Calculated properties

r²SCAN+rVV10 run on a 4-atom Ta cluster on bare rutile TiO2(110), lowest flat-lying form (remark: depends on the slab's thickness) finished: shortest intracluster Ta–Ta distance = 2.71 Å, nearest-neighbor distance to a surface O atom = 2.01 Å, Q_Bader of the cluster = 3.70 e, net spin magnetisation of the cluster by Hirshfeld partitioning = 1.6 μB, adhesion energy relative to the free cluster frozen in its supported geometry (positive = bound) = 16.28 eV